Computed values

r²SCAN+rVV10 predicts that a W atom (bonded to 2 O and 2 Cl) of gaseous dichlorodioxotungsten (WO2Cl2) (isolated molecule) has a bond distance R(W–O) of 1.70 Å and a bond distance R(W–Cl) of 2.24 Å.